Computed values

DFT-r2SCAN run on a-InGaZnO4 (low density, 4.75 g/cc), In atom (with a share of the trapped electrons; neighbours O at 2.10, 2.14, 2.33 and 2.48 Å; nearest metal Zn at 2.66 Å; 2.98 Å from the defect) at interstitial H (charge -1; as a hydroxyl; nearest metals Zn at 2.5 Å, In at 2.6 Å, Zn at 2.6 Å, In at 3.0 Å and Zn at 3.0 Å) (remark: not checked against measurements; a learned potential made the glass; it may ionize in a larger cell; metals trap two of the electrons, and in HSE06 such forms are almost never as stable as charge +1; without the cell's charged background, about 0.2 eV higher per unit of positive charge; with the core hole its sign may differ) finished: In 1s XPS binding energy shift (initial-state approximation) referenced to the mean of all In sites in the defect-free film = -0.21 eV, initial-state In 1s core-level binding energy shift relative to the same atom in the defect-free structure = -0.47 eV